DFT results

r2SCAN run on 3C-SiC [F-43m], interstitial Ge diffusion, path: the lowest for long-range travel, charge 0 (remark: a rival form or path lies close; not checked against measurements) finished: diffusion barrier at -1.5% volume change under isotropic (hydrostatic) strain = 1.822 eV, diffusion barrier at +1.5% volume change under isotropic (hydrostatic) strain = 2.026 eV, minimum hopping barrier among orientations at ε_biaxial = -2% in the (001) plane = 1.950 eV, minimum hopping barrier among orientations at ε_biaxial = +2% in the (001) plane = 2.215 eV, minimum hopping barrier among orientations at ε = -1% under uniaxial stress σ ∥ [110] = 1.880 eV, minimum hopping barrier among orientations at ε = +1% under uniaxial stress σ ∥ [110] = 1.950 eV
r2SCAN run on HfO2 [Pca21], interstitial Fe diffusion, path: the lowest for long-range travel along one line, charge 0 (remark: the supercell may bias an open shell's anisotropy; not checked against measurements) finished: diffusion barrier at -1.5% volume change under isotropic (hydrostatic) strain = 1.638 eV, diffusion barrier at +1.5% volume change under isotropic (hydrostatic) strain = 1.557 eV, hopping barrier for (001) biaxial strain of -2% = 1.748 eV, hopping barrier for (001) biaxial strain of +2% = 1.470 eV, migration energy at -1% strain under uniaxial stress along [100] = 1.652 eV, migration energy at +1% strain under uniaxial stress along [100] = 1.541 eV